{"formula": "HfMo2N3", "sg": "Cm", "xc": "PET-MAD-S 1.6 (machine-learned potential)", "B0 [GPa]": 268}
{"formula": "cubic dititanium carbide", "xc": "PET-OMAD-S (machine-learned potential)", "B0 [GPa]": 138}